When GeIrSe in P21/c is calculated with DFT-r2SCAN, the formation energy per atom is -0.51 eV atom⁻¹.

We ran DFT-r2SCAN on rhombohedral NiCo$_{3}$As$_{4}$Te$_{4}$ in R3, no. 146 and found that its magnetization M is 0.08 μ_B/atom.

When Ni2Cu in Pmmn is calculated with DFT-r2SCAN, the calculated E$_{g}$ is 0.00 eV.

When rhombohedral Zr$_{2}$Be$_{15}$Al$_{2}$ in R$\bar{3}$m, no. 166 is calculated with DFT-r2SCAN, the formation energy per atom is -0.20 eV atom⁻¹.

When the He$_{\mathrm{i}}$ defect in trigonal Pd$_{7}$Al$_{13}$ in P3m1, no. 156 is calculated with DFT-r2SCAN (remark: in a cell of 20 atoms), the binding energy for single-He insertion is -1.21 eV and the change in cell volume induced by one extra helium atom is 3.8 Å³.

When FeCo2Ni2Zn in P4/mmm is calculated with DFT-r2SCAN, the magnetization M is 0.00 μ_B/atom.

We ran DFT-r2SCAN on monoclinic CsSc$_{6}$Se$_{8}$ in P2/m, no. 10 and found that its formation energy per atom is -1.89 eV atom⁻¹.

When tetragonal Ba$_{7}$Ru$_{8}$Ga$_{24}$ in P4/mmm, no. 123 is calculated with DFT-r2SCAN, the formation energy per atom is -0.49 eV atom⁻¹.

When triclinic Rb(HNO$_{3}$)$_{2}$(NO$_{3}$) in P1, no. 1 is calculated with r2SCAN+rVV10, the magnetization M is 0.00 μ_B/atom.

When monoclinic Ca$_{2}$LuSbO$_{6}$ in P2$_{1}$/c, no. 14 is calculated with DFT-r2SCAN, the calculated E$_{g}$ is 4.47 eV.

When Mg2RuF6 in P42/mnm, tetragonal is calculated with DFT-r2SCAN, the incompressibility is 112 GPa.

We ran DFT-r2SCAN on Lu2Pd in I4/mmm and found that its magnetization M is 0.00 μ_B/atom.

When trigonal Pb$_{2}$Al$_{6}$SnSi$_{6}$O$_{24}$ in P$\bar{3}$, no. 147 is calculated with DFT-r2SCAN, the formation energy per atom is -2.87 eV atom⁻¹.

When monoclinic Zn$_{4}$O(AsO$_{4}$)$_{2}$ in P2$_{1}$/c, no. 14 is calculated with DFT-r2SCAN, the magnetization M is 0.00 μ_B/atom.

When tetragonal Mg$_{2}$AsCl in I$\bar{4}$2d, no. 122 is calculated with HSE06+D3, the atomic volume is 25.0 Å³/atom.

We ran r2SCAN+rVV10 on tetragonal K$_{4}$Hg$_{2}$PoSe in I4$_{1}$/amd, no. 141 and found that its formation energy per atom is -0.88 eV atom⁻¹.